{"compound": "LaBa₂SbO₆", "space_group": "R-3, #148", "method": "PBEsol", "lowest optical phonon frequency at Γ (imaginary shown as negative) [cm-1]": 34.27, "direction-averaged optical dielectric constant": 4.373, "zero-frequency electronic refractive index (directional average)": 2.091, "linear birefringence (e-ray index minus o-ray index)": -0.029}
{"compound": "Cd₄GeSiO₈", "space_group": "P2/m, #10", "method": "MACE-MPA-0 (machine-learned potential)", "lowest optical phonon frequency at Γ (imaginary shown as negative) [cm-1]": 79.03}
{"compound": "C₂H₆Cl₅TaTe", "space_group": "Cmc2₁, #36", "system": "at 4 GPa", "method": "MACE-MPA-0+D3(BJ) (machine-learned potential)", "lowest optical phonon frequency at Γ (imaginary shown as negative) [cm-1]": 12.34}
{"compound": "Al₂Ir₂FeMnHf₂", "space_group": "P-4m2, #115", "method": "PBEsol", "lowest optical phonon frequency at Γ (imaginary shown as negative) [cm-1]": 102.7}
{"compound": "RbHSe", "space_group": "P21/m", "method": "HSE06", "lowest optical phonon frequency at Γ (imaginary shown as negative) [cm-1]": 30.35}
{"compound": "Au₂BaF₁₂", "space_group": "P-4m2, #115", "method": "PET-MAD-S 1.6+D3(BJ) (machine-learned potential)", "lowest optical phonon frequency at Γ (imaginary shown as negative) [cm-1]": 46.83}
{"compound": "C3H6N2S", "space_group": "P21/c", "system": "at 0.5 GPa", "method": "r2SCAN+D3(BJ)", "lowest optical phonon frequency at Γ (imaginary shown as negative) [cm-1]": 26.87}
{"compound": "VMnPd6", "space_group": "P4/mmm", "method": "MACE-MPA-0 (machine-learned potential)", "lowest optical phonon frequency at Γ (imaginary shown as negative) [cm-1]": 66.20}
{"compound": "LaEuAg2Cu2Ge4", "space_group": "C222", "method": "r2SCAN", "lowest optical phonon frequency at Γ (imaginary shown as negative) [cm-1]": 56.98}
{"compound": "Al₃S₂", "space_group": "R-3m, #166", "method": "BEEF-vdW", "lowest optical phonon frequency at Γ (imaginary shown as negative) [cm-1]": 34.90}
{"compound": "Al₂Li₃La", "space_group": "P6/mmm, #191", "method": "HSE12s", "lowest optical phonon frequency at Γ (imaginary shown as negative) [cm-1]": 79.48}
{"compound": "V₅NbC₃", "space_group": "P31m, #157", "method": "PBEsol", "lowest optical phonon frequency at Γ (imaginary shown as negative) [cm-1]": 203.5}
{"compound": "Ba2PbS3", "space_group": "P-3m1", "method": "WC", "lowest optical phonon frequency at Γ (imaginary shown as negative) [cm-1]": 46.57}
{"compound": "ZnCd₄S₄Te", "space_group": "Imm2, #44", "method": "PBEsol", "lowest optical phonon frequency at Γ (imaginary shown as negative) [cm-1]": 27.67}
{"compound": "CdZnMg₄Se₆", "space_group": "C2, #5", "method": "MACE-MPA-0 (machine-learned potential)", "lowest optical phonon frequency at Γ (imaginary shown as negative) [cm-1]": 38.15}
{"compound": "BAl₃SbAs₃", "space_group": "P3m1, #156", "method": "PBEsol", "lowest optical phonon frequency at Γ (imaginary shown as negative) [cm-1]": 44.51}